Ba2Sn2Ge (space group C2/m)
functional: r2SCAN meta-GGA
elastic modulus c$_{44}$: 11.8 GPa
elastic modulus c$_{66}$: 6.6 GPa
elastic modulus c$_{25}$: 3.5 GPa

Rh1 Ta1 Ti1 V1 (space group P4mm)
functional: r2SCAN meta-GGA
elastic modulus c$_{13}$: 134 GPa
elastic modulus c$_{33}$: 310 GPa

Ba1 Bi1 Pt2 Sn1 (space group P2$_1$/m)
functional: r²SCAN+rVV10
elastic modulus c$_{22}$: 135 GPa

C1 Mn1 O5 (space group P1)
functional: r²SCAN+U+rVV10
elastic modulus c$_{24}$: -1.5 GPa
elastic modulus c$_{25}$: 1.5 GPa
elastic modulus c$_{26}$: 0.4 GPa
elastic modulus c$_{34}$: -2.1 GPa
elastic modulus c$_{35}$: 0.1 GPa
elastic modulus c$_{36}$: 4.1 GPa

Co1 Ga1 Zn1 (space group Pmmm)
functional: r2SCAN meta-GGA
elastic modulus c$_{55}$: 39.1 GPa

Ba2 Co1 Ir3 O12 (space group C2/m)
functional: r²SCAN+U
elastic modulus c$_{46}$: 0.3 GPa

Ir5In2B4 (space group Cm)
functional: r2SCAN meta-GGA
elastic modulus c$_{55}$: 35.0 GPa
elastic modulus c$_{15}$: 9.3 GPa
elastic modulus c$_{25}$: -22.2 GPa

Ge2 N1 Ti2 Y2 (space group I4/mmm)
functional: r2SCAN meta-GGA
elastic modulus c$_{11}$: 217 GPa
elastic modulus c$_{12}$: 78.2 GPa
elastic modulus c$_{13}$: 50.6 GPa
elastic modulus c$_{33}$: 206 GPa
elastic modulus c$_{66}$: 100 GPa

Ag7 Ga1 Sr2 (space group P$\bar{4}$m2)
functional: r2SCAN meta-GGA
elastic modulus c$_{44}$: 5.0 GPa

Cr1 Mn1 V3 (space group Cmcm)
functional: r2SCAN meta-GGA
elastic modulus c$_{44}$: 46.5 GPa
elastic modulus c$_{66}$: 50.6 GPa

Cu3 Se2 (space group R32)
functional: r2SCAN meta-GGA
elastic modulus c$_{44}$: 15.6 GPa

Ir1 Mn3 Sc2 (space group C2/m)
functional: r2SCAN meta-GGA
elastic modulus c$_{44}$: 79.6 GPa
elastic modulus c$_{55}$: 75.5 GPa
elastic modulus c$_{66}$: 58.3 GPa
elastic modulus c$_{15}$: -20.0 GPa
elastic modulus c$_{25}$: 10.7 GPa
elastic modulus c$_{35}$: -1.3 GPa

Cr1 O4 V1 (space group C2/m)
functional: r²SCAN+U
elastic modulus c$_{25}$: -2.9 GPa

Ni5 S1 Sn1 (space group P4/mmm)
functional: r2SCAN meta-GGA
elastic modulus c$_{66}$: 81.2 GPa

Li2 Nb1 O3 (space group P$\bar{1}$)
functional: r2SCAN meta-GGA
elastic modulus c$_{11}$: 266 GPa
elastic modulus c$_{12}$: 93.7 GPa
elastic modulus c$_{13}$: 82.7 GPa
elastic modulus c$_{22}$: 302 GPa
elastic modulus c$_{23}$: 65.7 GPa
elastic modulus c$_{33}$: 238 GPa

In3Ga8Al3 (space group Immm)
functional: r2SCAN meta-GGA
elastic modulus c$_{66}$: 6.6 GPa

Mg7Rh2Sn2 (space group Immm)
functional: r2SCAN meta-GGA
elastic modulus c$_{44}$: 12.0 GPa

YFe2GeP (space group I4mm)
functional: r2SCAN meta-GGA
elastic modulus c$_{44}$: 55.0 GPa

Ca2 Ge4 Pt3 Ta1 (space group P$\bar{4}$m2)
functional: r2SCAN meta-GGA
elastic modulus c$_{44}$: 22.8 GPa

Au1 C2 Hf4 Sb1 (space group P$\bar{6}$m2)
functional: r2SCAN meta-GGA
elastic modulus c$_{44}$: 42.5 GPa

B3 C2 La2 (space group P2/m)
functional: r2SCAN meta-GGA
elastic modulus c$_{15}$: -1.0 GPa

La1 Ni2 Pt3 (space group P6/mmm)
functional: r2SCAN meta-GGA
elastic modulus c$_{12}$: 130 GPa

Cu1 S5 Sn2 Ti1 (space group Cmc2$_1$)
functional: r²SCAN+rVV10
elastic modulus c$_{12}$: 11.4 GPa
elastic modulus c$_{22}$: 32.3 GPa

Au3 Ni4 O12 Y1 (space group Im$\bar{3}$)
functional: r²SCAN+U
elastic modulus c$_{44}$: 65.0 GPa